Simulation summary

When orthorhombic ZnAlF$_{5}$ (Immm, #71) is calculated with DFT (r2SCAN), the m*$_{h}$,a is 3.5 m0 and the hole effective mass along b is 6.0 m0.